Simulation summary

ωB97X run on trigonal MgCd2HgS4 (No. 156), point defect S_{Hg}⁰, 32-atom cell finished: computed widest gap near the Fermi level = 6.407 eV, computed gap between filled and empty levels = 6.407 eV
WC run on orthorhombic SrCuInS3 (No. 63), point defect Te_{S} (6-fold site), 1 in 18 finished: computed widest gap near the Fermi level = 0.330 eV, computed gap between filled and empty levels = 0.330 eV